According to r²SCAN, positive (interstitial-type) Frank partial with an Al interstitial in Si [Fd-3m, cubic] (Burgers vector 1/3⟨111⟩, line along ⟨110⟩, fault plane (111), core structure: 5/7 ring, with every atom fourfold, one defect per 15.4 Å of line) has a distance from Al to its nearest atom (at the core, charge -1) of 2.51 Å, a Löwdin charge of Al (at the core, charge -1) of 0.04 e, a distance of its best site from the core's centre (charge -1) of 3.5 Å and an excess Voronoi volume of its best site in the clean core (charge -1) of 6.0 %.